r2SCAN meta-GGA predicts that NpAl2 (space group Fd-3m) has an ε2^inter(3 eV) of 17 and an ε2^inter(5 eV) of 9.1.
r2SCAN meta-GGA gives SrHgPb (space group P6_3mc) an ε2^inter(0.5 eV) of 17, an ε2^inter(0.75 eV) of 19, an ε2^inter(1 eV) of 19, an ε2^inter(1.25 eV) of 22, an ε2^inter(1.5 eV) of 31 and an ε2^inter(2 eV) of 37.